DFT results

Q: What does PBEsol + dilute-defect thermodynamics give for tetragonal Al4Ca in I4/mmm (0.2 at.% excess Ca) (remark: the same calculation in r2SCAN missed its lab check on diffusion in compounds; a lower path may exist)?
A: The effective activation energy at 300 °C of diffusion by the Ca vacancy, formation plus migration (in the basal plane) is 4.81 eV, the effective activation energy at 300 °C of diffusion by the Al antisite-vacancy pair, formation plus migration (in the basal plane) is 6.08 eV, the effective activation energy at 300 °C of diffusion by the divacancy, formation plus migration (in the basal plane) is 4.06 eV and the effective activation energy at 300 °C of diffusion by the Ca interstitial, formation plus migration (in the basal plane) is 3.40 eV.

Task: estimate the RPBE + dilute-defect thermodynamics result for rhombohedral CaSi2 in R-3m (0.2 at.% excess Ca) (remark: the same calculation in r2SCAN missed its lab check on diffusion in compounds; a lower path may exist).
Answer: effective activation energy at 300 °C of diffusion by the Ca vacancy, formation plus migration (along c) 7.12 eV, effective activation energy at 300 °C of diffusion by the Si vacancy, formation plus migration (along c) 4.59 eV, effective activation energy at 300 °C of diffusion by the divacancy, formation plus migration (along c) 5.26 eV and effective activation energy at 300 °C of diffusion by the Ca interstitial, formation plus migration (along c) 4.53 eV

Task: estimate the PBEsol + dilute-defect thermodynamics result for orthorhombic CaSi in Cmcm (0.2 at.% excess Ca) (remark: the same calculation in r2SCAN missed its lab check on diffusion in compounds).
Answer: effective activation energy at 300 °C of diffusion by the Ca vacancy, formation plus migration (along b) 4.11 eV